[HSE06] C4H12BKO12Sr (space group P1): calculated lowest direct bandgap = 6.18 eV, calculated band gap with SOC = 6.18 eV
[HSE06] KHg5Cl11 (space group C2/m): calculated lowest direct bandgap = 4.18 eV, calculated band gap with SOC = 3.86 eV, calculated smallest same-k valence-to-conduction gap with SOC = 4.16 eV